DFT results

LDA gives a zinc atom occupying a nitrogen lattice site in copper(I) tetracyanoborate (CuBC$_4$N$_4$) in P-43m, no. 215 (1 in 16) (remark: doubtful: it includes the strain energy of another functional's geometry) a substitution energy of 5.99 eV.

HSE06 predicts that a zinc atom occupying a gold lattice site in RbKAuP in P2$_1$/m, no. 11 (1 in 8) (remark: doubtful: it includes the strain energy of another functional's geometry) has a substitution energy of 1.35 eV.